Simulation summary

crystal  system  theory  remark  result
amorphous Ga-Zn oxide (Ga:Zn = 1:5)  Zn atom (bonded to 4 O; to 5 O without the defect; 2.35 Å from the defect) at an O vacancy (charge +2; the missing O was bonded to 5 Zn; nearest metals Zn at 2.3 Å, Zn at 2.3 Å, Zn at 2.4 Å, Zn at 2.6 Å and Zn at 2.7 Å)  HSE06 on r2SCAN geometries  such values missed their lab check; a learned potential made the glass; includes a lasting rearrangement of the glass; the sign means little, as η is near 1  ⁶⁷Zn quadrupolar coupling constant C_Q -16.4 MHz
a-InZnO (In:Zn = 1:2)  Zn atom (bonded to 4 O; 3.93 Å from the defect) at interstitial H (charge +1; as a hydroxyl; nearest metals Zn at 2.4 Å, Zn at 2.4 Å, Zn at 2.5 Å, Zn at 2.6 Å and In at 2.6 Å)  HSE06 on r2SCAN geometries  such values missed their lab check; a learned potential made the glass  ⁶⁷Zn quadrupolar coupling constant C_Q 6.9 MHz
amorphous Ga-Zn oxide (Ga:Zn = 1:2)  Zn atom (bonded to 4 O; 3.40 Å from the defect) at interstitial H (charge -1; as a hydroxyl; nearest metals Zn at 2.4 Å, Zn at 2.4 Å, Zn at 2.4 Å, Zn at 2.7 Å and Ga at 2.9 Å)  HSE06 on r2SCAN geometries  such values missed their lab check; a learned potential made the glass; it may ionize in a larger cell; metals trap two of the electrons, and in HSE06 such forms are almost never as stable as charge +1; includes a lasting rearrangement of the glass  ⁶⁷Zn quadrupolar coupling constant C_Q 14.5 MHz
amorphous In-Ga-Zn oxide (In:Ga:Zn = 1:1:2)  Zn atom (with a share of the trapped electrons; neighbours O at 2.07, 2.12 and 2.15 Å; nearest metal Ga at 2.34 Å; 3.4 Å from the defect) at interstitial H (charge -1; as a hydroxyl; nearest metals Ga at 2.3 Å, Zn at 2.5 Å, Ga at 2.5 Å, Ga at 2.8 Å and Zn at 3.0 Å)  LAK on r2SCAN geometries  such values missed their lab check; a learned potential made the glass; metals trap two of the electrons, and in HSE06 such forms are almost never as stable as charge +1; includes a lasting rearrangement of the glass; the sign means little, as η is near 1  ⁶⁷Zn quadrupolar coupling constant C_Q 28.6 MHz; EFG tensor asymmetry 0.87